According to HSE12s, the (010) surface of MgPd3P in P21/m (5.9 Å film) has a work function of 4.2 eV.

According to GAM, orthorhombic Sc5PBi2As2 in No. 44 (remark: doubtful: it includes the strain energy of another functional's geometry) has an energy of mixing from Sc5PBi4 and Sc5PAs4 in the Immm structure of 55.04 meV/atom.